First-principles data

isolated silver adatom on a two-layer pseudomorphic silver film on the (110) surface of molybdenum by r²SCAN+rVV10 (remark: not checked against measurements; a lower route may have been missed; the added element's arrangement is assumed) → barrier for exchange with a surface atom 0.837 eV
isolated Ru adatom on Ru(0001) with in-surface Sb at a concentration of 1/4 ML by DFT (PBEsol) (remark: not checked against measurements; functionals disagree on its spin; the added element's arrangement is assumed) → barrier for exchange with a surface atom 0.740 eV